DFT results

A Hf atom (in Cl3Hf; bonded to 3 Cl, and to N and 2 O of the surface) of the adsorbed product of the step N-H* + HfCl4 → N-HfCl3* + HCl on aminated monoclinic HfO2(001), with 3.8 bridging NH2 and 3.8 bridging OH per nm² (coverage 0.95 per nm²) was studied in HSE06 ΔSCF on r2SCAN+rVV10 geometries (remark: not checked against measurements; the surface is metastable, as it has a lower form; the product may have lower forms; less sure for a transition metal in a compound), where its Hf 4f7/2 binding energy shift relative to Hf bonded to 4 Cl in gas-phase HfCl4 equals -3.32 eV.